At the rev-vdW-DF2 level, MoH2(EtCp)2 adsorbed on Mo(110) precovered with 9.1 O per nm² (slab cell with a surface area of 1.75 nm²) (remark: an adsorbate's ring lies on the surface, and has nearly left its metal) shows a shortest bond between an Mo atom of the adsorbate and an Mo atom of the surface of 2.54 Å, a shortest C–Mo bond length between adsorbate and surface of 2.12 Å, a shortest H–Mo bond length between adsorbate and surface of 1.89 Å, a longest intra-adsorbate C-C bond length of 1.54 Å, a longest Mo-C bond length in the adsorbate of 2.47 Å and a longest Mo-H bond length in the adsorbate of 2.16 Å.